DFT results

formula & symmetry & system & method & surface energy σ [J/m^2] \\
\hline
pyrite-type ZnSe2 & Pa-3 & (100) surface, ending in Se over Zn & r2SCAN meta-GGA & 0.23 \\
RbBF4 & Pnma & (210) surface, ending in F over F and RbBF2 & r2SCAN meta-GGA & 0.15 \\
Ba122(001) surface & No. 139 & top layer a half layer of Ba, then As & r2SCAN meta-GGA & 0.67 \\
LaIr4B4 & P42/n & (100) surface, ending in half a plane of La over Ir & r2SCAN meta-GGA & 1.71 \\